Computed values

Sc2AlInSe6 [Cm, no. 8] by r2SCAN+D3(BJ) → average distance d_avg from In to the 3 nearest atoms 2.584 Å, average distance d_avg from Al to the 3 nearest atoms 2.436 Å